| Crystal | Space group | Case | Method | E_surf [J/m2] |
|---|---|---|---|---|
| FeIr2Pd | R-3m | (11-20) surface plane, 6.7 Å thick layer | SevenNet-l3i5 (machine-learned potential) | 1.74 |